Computed values

Task: estimate the PBEsol result for monoclinic PtNiGeSi [Pm, No. 6] (+3% equibiaxial strain in (100), other strain components zero).
Answer: mean distance to the nearest neighbour 2.385 Å, shortest distance from Ge to its first shell of neighbours 2.428 Å and longest distance from Ge to its first shell of neighbours 2.963 Å

Q: What does r2SCAN give for cubic TaRu3 [Pm-3m, No. 221] (+1.5% [110] uniaxial strain, lateral dimensions fixed)?
A: The mean distance to the nearest neighbour is 2.742 Å, the shortest distance from Ru to its first shell of neighbours is 2.742 Å and the longest distance from Ru to its first shell of neighbours is 2.783 Å.

Task: estimate the r2SCAN result for monoclinic ordered GaP0.2As0.6Sb0.2 [Cm, No. 8] (constrained to the In5PAs3Sb lattice).
Answer: mean distance to the nearest neighbour 2.616 Å and mean distance from the Ga site to its 4 nearest neighbours 2.668 Å

Q: What does PBE give for an atomically thin sheet of ZrTe2 (uniaxial ε = -0.5% along the shortest lattice translation)?
A: The mean distance to the nearest neighbour is 2.909 Å, the height between the outermost atoms is 3.616 Å, the shortest distance from Te to its first shell of neighbours is 2.909 Å, the longest distance from Te to its first shell of neighbours is 2.912 Å and the transverse strain in the plane is 0.072 %.